Within RPBE//rev-vdW-DF2, P(CH3)2(ads) on Al-terminated CuAl2(001), θ phase (remark: the same calculation in rev-vdW-DF2 missed its lab check) is found to have a formation energy (against CH4(g), PH3(g) and H2(g)) of 0.52 eV.
Al(C2H5)Br adsorbed on the Al/Sc termination of Al3Sc(111) was studied in rev-vdW-DF2 (remark: this method missed its lab check), where its formation energy (against Al(s), HBr(g), CH4(g) and H2(g)) equals -1.03 eV.
Ru(CH2C(CH)CH2)(cymene) adsorbed on Ru(0001) (cymene: p-cymene) was studied in rev-vdW-DF2 (remark: this method missed its lab check), where its formation energy (against Ru(s), CH4(g) and H2(g)) equals 10.29 eV.
Within HSE06 hybrid DFT, interstitial O in amorphous InGaZnO4 of low density (5.24 g/cm³) (at a site where it rests at charge 0 as a peroxide ion, with O bonded to In at 2.15 Å, In at 2.43 Å, and O bonded to In at 2.15 Å, In at 2.23 Å, Fermi level at the conduction band minimum, against ½O2) (remark: a learned potential made the glass; not checked against measurements, and a related check on crystals missed; one site in one model) is found to have a formation energy (charge 0) of 0.85 eV.
star-C4 adsorbed on Al-terminated Al3Ti(110) (star-C4: three bare carbon atoms around a fourth) was studied in RPBE//rev-vdW-DF2 (remark: the same calculation in rev-vdW-DF2 missed its lab check), where its formation energy (against CH4(g) and H2(g)) equals 8.72 eV.
Within RPBE//rev-vdW-DF2, a SiClF2 surface species on tetragonal MoSi2(110) with Mo and Si in the outermost layer (remark: the same calculation in rev-vdW-DF2 missed its lab check) is found to have a formation energy (against HF(g), SiH4(g), HCl(g) and H2(g)) of -3.59 eV.
CCCCC adsorbed on the Si-terminated (112) surface of tetragonal WSi2 was studied in rev-vdW-DF2 (remark: this method missed its lab check; the surface itself rearranges), where its formation energy (against CH4(g) and H2(g)) equals 8.39 eV.
interstitial O2 in amorphous In-Ga-O (In:Ga = 1:5) (for E_F at the CB minimum and a reservoir of O2 gas, at the edge of a void where it settles at charge 0 as triplet O2, one O having zero metal coordination and its partner attached to Ga at 2.34 Å) was studied in HSE06 (relaxed in HSE06) (remark: a learned potential made the glass; not checked against measurements, and a related check on crystals missed; without dispersion; one site in one model), where its formation energy (charge 0) equals 1.19 eV, its formation energy (charge -1) equals -0.25 eV and its formation energy (charge -2) equals -0.98 eV.
Within optB88-vdW//rev-vdW-DF2, CH2CNCH adsorbed on Al/Ir-terminated IrAl(110) (remark: the same calculation in rev-vdW-DF2 missed its lab check) is found to have a formation energy (against CH4(g), NH3(g) and H2(g)) of 4.19 eV.
adsorbed Al(acac)(CH3) on rhodium (111) (acac: acetylacetonate) was studied in r2SCAN+rVV10//rev-vdW-DF2 (remark: the same calculation in rev-vdW-DF2 missed its lab check; the slab's lower magnetic state isn't used), where its formation energy (against Al(s), CH4(g), H2O(g) and H2(g)) equals 1.93 eV.
Within rev-vdW-DF2, CH2NH2* on the N-terminated ε-TaN(10-11) surface (remark: this method missed its lab check) is found to have a formation energy (against CH4(g), NH3(g) and H2(g)) of -0.61 eV.
CCHCHCHCC adsorbed on Mo/N-terminated β-Mo2N(001) was studied in r2SCAN+rVV10//rev-vdW-DF2 (remark: the same calculation in rev-vdW-DF2 missed its lab check), where its formation energy (against CH4(g) and H2(g)) equals 6.63 eV.